First-principles data

| compound | symmetry | case | theory | remark | result |
|---|---|---|---|---|---|
| KBaSb | P31m | - | HSE06 | - | theoretical largest spacing between adjacent energy levels near the Fermi level 1.204 eV; theoretical E_LUMO − E_HOMO 1.204 eV |
| Ge7C | Imm2 | neutral V_Ge (site 5 of 7), 32-atom cell, C-rich | r2SCAN | - | E_form 2.67 eV |
| K3In2Br5 | I4/mmm | (110) surface plane, 6.5 Å film | HSE06 | - | theoretical band gap Eg 3.61 eV |
| Ti5Ga3 | I4/mcm | (101) surface plane, 11.1 Å film | PBEsol | - | net magnetic moment μ 0.18 μ_B/atom |
| ZrTaCoSi2 | I-4m2 | (100) surface plane, 7.5 Å film | PBEsol | - | N(E) within ~0.2 eV of EF 0.837 states/eV per atom; near-EF spin polarization -1.66 %; largest atomic spin magnetic moment 0.069 μB |
| In4PN3 | P63mc | - | HSE06 | - | theoretical band gap Eg 0.47 eV |
| Fe8Si | I4/mmm | (110) surface plane, 10.3 Å film | r2SCAN | - | work function 5.01 eV |
| Ca8Sb5Te | I-4 | neutral Sb vacancy (site 2 of 2), 28-atom cell | r2SCAN | doubtful: the average over energy may be far from the value at the Fermi level itself, and can even change the other way | N(E) within ~0.4 eV of EF 0.103 states/eV per atom |